Computed values

compound, case, method, remark, result
"bare Ge(100), with buckled dimers (p(2×2))", "surface Ge atom (bonded to 3 Ge, and to O of the adsorbate; 0.7 Å below the adsorbate-free surface's top heavy atom) beside intact adsorbed EtOH, coverage 0.78 per nm²", HSE06 ΔSCF on r2SCAN+rVV10 geometries, a 3p hole stands in for the 3d one, "Ge 3d5/2 binding energy (referenced to the vacuum level of the adsorbate-free surface, calibrated to one measured line) 34.38 eV; Ge 3d5/2 binding energy shift relative to the substrate peak 0.56 eV"
Si0.5Ge0.5(100)(2×1) surface with one chlorine atom bonded to each end of every dimer, "surface Ge atom (bonded to Cl, 2 Si and Ge; 2.1 Å below the surface's top heavy atom; one of 2 alike)", PBEsol ΔSCF on r2SCAN+rVV10 geometries, one random arrangement of the alloy; a 3p hole stands in for the 3d one, Ge 3d5/2 core-electron binding energy (CEBE) relative to vacuum after calibration to a single measured line 35.46 eV; Ge 3d5/2 binding energy shift relative to the substrate peak 0.50 eV
bare Cu(111), "Ge atom (bonded to 3 H, and to 3 Cu of the surface; one of 2 alike) of intact adsorbed Ge2H6, coverage 1.14 per nm²", r2SCAN ΔSCF on r2SCAN+rVV10 geometries, "its lab check passed, but had no case like this; partly dissociated, with a bond stretched by over 18%; a 3p hole stands in for the 3d one; at best metastable, as a reacted form is lower", germanium 3d5/2 electron binding energy below the Fermi level after calibration against a single experimental peak 29.42 eV